Computed values

We ran DFT (r2SCAN) on ScRhPdSn (F-43m) and found that its imaginary part of the dielectric constant due to interband transitions at 3 eV is 15 and its imaginary part of the dielectric constant due to interband transitions at 5 eV is 12.

We ran DFT (r2SCAN) on Cu<sub>8</sub>AuZn<sub>4</sub> (Pmm2) and found that its imaginary part of the dielectric constant due to interband transitions at 0.5 eV is 98, its imaginary part of the dielectric constant due to interband transitions at 0.75 eV is 49, its imaginary part of the dielectric constant due to interband transitions at 1 eV is 28, its imaginary part of the dielectric constant due to interband transitions at 1.25 eV is 22, its imaginary part of the dielectric constant due to interband transitions at 1.5 eV is 16 and its imaginary part of the dielectric constant due to interband transitions at 2 eV is 8.1.

When Y<sub>3</sub>MgRh<sub>4</sub> (R-3m) is calculated with DFT (r2SCAN), the average atomic basin volume of yttrium from Bader analysis is 14.1 Å3, the average atomic basin volume of magnesium from Bader analysis is 6.0 Å3 and the average atomic basin volume of rhodium from Bader analysis is 25.3 Å3.

When Zr<sub>2</sub>Zn<sub>3</sub> (P4/mbm) is calculated with DFT (r2SCAN), the formation energy is -0.33 eV/atom.

We ran r2SCAN+U on Ca<sub>5</sub>Cr<sub>3</sub>O<sub>13</sub> (P1) and found that its bulk/shear modulus ratio is 2.34, its P-wave velocity V<sub>P</sub> is 5.84 km s⁻¹, its sound velocity v<sub>T</sub> (shear mode) is 3.05 km s⁻¹, its average acoustic velocity is 3.41 km s⁻¹, its T<sub>D</sub> is 426 K and its minimum lattice thermal conductivity is 1.2 W m⁻¹ K⁻¹.

When Sc5Zr4Zn (P4/mmm) is calculated with DFT (r2SCAN), the rigidity modulus is 38.7 GPa, the elastic modulus is 98.5 GPa, the ν is 0.27, the D<sub>calc</sub> is 4.79 g/cc, the B is 72.1 GPa and the A^U is 0.48.

When NpCl<sub>3</sub> (Cmcm) is calculated with r2SCAN+rVV10 shifted to the HSE06 gap, the refractive index n<sub>a</sub> at 589 nm is 2.07, the RI at 589 nm (along b) is 1.94 and the refractive index along the c axis at 589 nm is 2.00.

When Li<sub>3</sub>PaTi<sub>4</sub>O<sub>12</sub> (Im-3) is calculated with DFT (r2SCAN), the density of states effective mass for electrons is 0.97 m_e, the conduction band effective density of states N<sub>c</sub> at room temperature is 2.4e+19 cm^-3, the energy separation between the two lowest conduction bands is 0.62 eV, the valence-band hole effective mass is 1.1 m_e, the hole DOS mass m<sub>dh</sub> is 2.3 m_e and the effective density of states in the valence band at room temperature is 8.8e+19 cm^-3.

When Na3Mn2USe6 (C2/m) is calculated with DFT (r2SCAN), the depth of the opposite-spin VBM below the overall VBM is 1.04 eV and the energy of the other spin channel's band edge above the conduction band minimum is 0.64 eV.

We ran r2SCAN+rVV10 on C28H20Cl8N4O10 (P-1) and found that its N 2p PDOS per atom integrated over occupied states is 1.8, its barycentre of the filled part of the N 2p band referenced to the valence band edge E<sub>v</sub> is -8.31 eV, its Cl 3p PDOS per atom integrated over occupied states is 5.0 and its barycentre of the filled part of the Cl 3p band referenced to the valence band edge E<sub>v</sub> is -3.60 eV.

When C<sub>13</sub>H<sub>18</sub>N<sub>4</sub>O<sub>2</sub> (P-1) is calculated with r2SCAN+rVV10 shifted to the HSE06 gap, the refractive index n at 12° from [010] (λ = 589 nm) is 1.57, the refractive index at 589 nm nearly normal to the ab plane is 1.73 and the RI at 589 nm (vibration direction 26° from a) is 1.89.

When Na3Sr2US6 (C2/m) is calculated with r2SCAN+rVV10, the U 6d PDOS per atom integrated over occupied states is 2.7, the U 5f PDOS per atom integrated over occupied states is 2.8, the barycentre of the filled part of the U 5f band referenced to the valence band edge E<sub>v</sub> is -0.82 eV, the S 3p PDOS per atom integrated over occupied states is 5.0 and the barycentre of the filled part of the S 3p band referenced to the valence band edge E<sub>v</sub> is -1.71 eV.